DFT results

Calculations on a Mo0.75W0.25S2/WSeS heterobilayer with r2SCAN+rVV10 yield an interfacial binding energy (E_b) of 17.7 meV/Å², an interface spacing of 3.38 Å and an interface dipole of 0.0243 eV.

With r2SCAN meta-GGA, we obtain for Ru2Si (space group Pnma) an average volume per atom of 13.0 Å³/atom.

With r2SCAN+rVV10, we obtain for the Al (100)/Li (110) interface, fit 4 an interfacial work of separation of 1.92 J/m², a minimum interfacial distance of 2.76 Å and a contact potential across the interface of 1.15 eV.

With r2SCAN+rVV10, we obtain for the tetragonal BaTiO3 (110)/BaAu2P4 (001) interface a minimum interfacial distance of 1.59 Å.

With r2SCAN+rVV10 with HSE06 band edges, we obtain for the ZrGeO4 (001)/MgTe2 (100) heterojunction a valence-band edge of ZrGeO4 above that of MgTe2 of -3.88 eV and a conduction-band edge of ZrGeO4 above that of MgTe2 of 0.195 eV.

Calculations on the MgAl2O4 (110)/BaSnO3 (110) heterojunction, fit 2 with r2SCAN+rVV10 with HSE06 band edges yield a valence-band edge of MgAl2O4 above that of BaSnO3 of -0.475 eV and a conduction-band edge of MgAl2O4 above that of BaSnO3 of 4.21 eV.

Calculations on the Sr2Nb2O7 (010)/orthorhombic SrZrO3 (010) interface, fit 2 with r2SCAN+rVV10 yield an interfacial work of separation of 1.17 J/m², a minimum interfacial distance of 2.26 Å and an interface dipole of 0.0490 eV.

With HSE06 with r2SCAN's spin-orbit shift, we obtain for a WSi2N4/SnSb2Te4 heterobilayer a theoretical band gap of SnSb2Te4 of 0.585 eV and a theoretical band gap of WSi2N4 of 2.73 eV.

With r2SCAN+rVV10, we obtain for the CaCd2P2 (10-11)/ZnO (10-10) interface an interfacial work of separation of 1.09 J/m², a minimum interfacial distance of 2.28 Å and an interface dipole of -0.567 eV.

Calculations on the Ba2ZrO4 (001)/Sr3P4 (010) heterojunction, fit 2 with r2SCAN+rVV10 with HSE06 band edges yield a valence-band edge of Ba2ZrO4 above that of Sr3P4 of -1.86 eV and a conduction-band edge of Ba2ZrO4 above that of Sr3P4 of 1.25 eV.

Calculations on the cubic TaN (100)/WC (10-10) interface, fit 2 with r2SCAN+rVV10 yield an interfacial work of separation of 4.31 J/m², a minimum interfacial distance of 2.03 Å and a contact potential across the interface of -2.39 eV.

Calculations on the Pr (0001)/LaSb (100) interface with r2SCAN+rVV10 yield an interfacial work of separation of 1.60 J/m², a minimum interfacial distance of 3.32 Å and a contact potential across the interface of -0.544 eV.

With r2SCAN meta-GGA, we obtain for Bi4La2Zn (space group P-4m2) an adhesion energy per unit area on MgO(001) from r2SCAN DFT of 0.23 J/m² and a r2SCAN adhesion-to-cohesion ratio on the (001) surface of MgO of 0.15.

Calculations on the Cu2GeTe3 (010)/bcc W (100) interface, fit 2 with r2SCAN+rVV10 yield an interfacial work of separation of 3.15 J/m², a minimum interfacial distance of 2.57 Å and a contact potential across the interface of 0.309 eV.

With r2SCAN+rVV10, we obtain for Pnnm RuP2(010) on Pnnm FeAs2(010), fit 3 an interfacial work of separation of 3.62 J/m², a minimum interfacial distance of 2.26 Å and an interface dipole of 0.359 eV.

With r2SCAN+rVV10, we obtain for a SiH/Sb2Te3 heterobilayer an interfacial binding energy (E_b) of 8.68 meV/Å², an interface spacing of 2.89 Å and an interface dipole of -0.0227 eV.

With r2SCAN+rVV10, we obtain for the CeO2 (110)/AlAs (110) interface an interfacial work of separation of 1.98 J/m², a minimum interfacial distance of 1.77 Å and an interface dipole of -2.07 eV.

With r2SCAN+rVV10, we obtain for the Pt (110)/TlBr (110) interface a minimum interfacial distance of 2.48 Å and an interface dipole of 0.664 eV.

With r2SCAN+rVV10, we obtain for RuAl (110) deposited on LaAlO3 (11−20) (remark: this method failed a lab check: a work of adhesion's change between two substrates) an interfacial work of separation of 1.65 J/m², a metal–substrate work of adhesion W_a (not exceeding 2σ_metal) of 1.65 J/m² and a wetting angle θ of 113 degrees.

Calculations on the K (111)/Bi2Se3 (0001) contact with r2SCAN+rVV10 with HSE06 band edges (remark: this method failed a lab check: a barrier's change between two metals on one substrate) yield a Schottky barrier height for holes of 1.48 eV.

Calculations on Fm-3m Pt(111) on R-3m Sb2Te2Se(0001) with r2SCAN+rVV10 (remark: this method failed a lab check: work of separation) yield an interfacial work of separation of 1.53 J/m².

Calculations on the NbP (001)/MgSb2O6 (100) interface with r2SCAN+rVV10 yield a minimum interfacial distance of 1.89 Å and an interface dipole of -1.67 eV.

With r2SCAN meta-GGA, we obtain for Fe2HfSi2 (space group Pbcm) a largest local moment of 2.11 μB, a saturation magnetization of 0.00 T, an abs((N_↑ − N_↓)/(N_↑ + N_↓)) at E_F of 0.00 % and an E(lowest non-FM order) − E(FM) of -57 meV per magnetic atom.

Calculations on the BaTe3 (100)/Mg4Ta2O9 (0001) interface with r2SCAN+rVV10 yield an interfacial work of separation of 0.315 J/m², a minimum interfacial distance of 2.92 Å and an interface dipole of 0.204 eV.